Simulation summary

According to r²SCAN+D3(BJ), a Bi dopant on a Te site (BiTe) (6-fold site) in K2Te3 (potassium tritelluride) (space group Pnma, No. 62) (sublattice concentration 1/24) has a substitution energy of 0.32 eV.
According to TM, a Si dopant on an As site (SiAs) in MgPd7As2Te2 (space group I4/mmm, No. 139) (sublattice concentration 1/4) (remark: doubtful: it includes the strain energy of another functional's geometry) has a substitution energy of 0.12 eV.
According to hybrid DFT (HSE06), Ca substituting for Mg (4-fold site) in Mg6YAg4 (space group P-6m2) (1 in 18) has a substitution energy of 0.28 eV.
At the PET-MAD-S 1.6 (machine-learned potential) level, an Al dopant on a Zn site (AlZn) (5-fold site) in Sr2ScPt4Zn3 (space group C222, No. 21) (sublattice concentration 1/9) shows a substitution energy of -0.81 eV.
According to PET-OMat-S (machine-learned potential), a Hf dopant on a Ta site (HfTa) in Ta2Mo9 (space group P-1, No. 2) (sublattice concentration 1/6) has a substitution energy of 0.17 eV.
According to hybrid DFT (HSE06), a Ti dopant on a Si site (TiSi) in orthorhombic beryllium silicon nitride (space group Pna21, No. 33) (sublattice concentration 1/8) has a substitution energy of 0.54 eV.
According to DFT (r2SCAN), a P dopant on a Be site (PBe) in B3 beryllium selenide (sublattice concentration 1/27) has a substitution energy of 5.52 eV.
According to r²SCAN+SOC, a Pd dopant on an Au site (PdAu) (5-fold site) in LaAu3In4 (space group P4/mmm, No. 123) (sublattice concentration 1/12) (remark: doubtful: it includes the strain energy of another functional's geometry) has a substitution energy of -0.09 eV.